Simulation summary

According to MACE-MPA-0+D3(BJ) (machine-learned potential), LaLuO3 (space group P3m1) has a formation energy of -3.7 eV/atom.

At the DFT-PBEsol level, a sheet of MoSSeTe2W (remark: doubtful: it includes the strain energy of another functional's geometry) shows a formation energy of -0.4 eV/atom.

Experimentally, AlSb (F-43m) has a formation enthalpy of -50.2 kJ/mol (cubic, 298 K). According to DFT-PBEsol, zinc blende AlSb (remark: doubtful: it includes the strain energy of another functional's geometry) has a formation energy of -0.1 eV/atom.

At the SevenNet-l3i5 (machine-learned potential) level, ordered Cd0.5Zn0.5O (space group Pmc21, no. 26) shows a formation energy of -1.2 eV/atom.

According to PET-OMAD-S+D3(BJ) (machine-learned potential), a sheet of Bi2S3 (space group R-3m, no. 166) (1L) has a formation energy of -0.4 eV/atom.

At the DFT (LDA) level, La4NP3 (space group Pm-3m, no. 221) (remark: doubtful: it includes the strain energy of another functional's geometry) shows a formation energy of -1.4 eV/atom.

According to DFT-PBEsol, IIn4La3 (space group I4/mcm, no. 140) has a formation energy of -0.8 eV/atom.

According to DFT-PBEsol, ordered SnS1.5Se0.5 (space group R-3m, no. 166) has a formation energy of -0.4 eV/atom.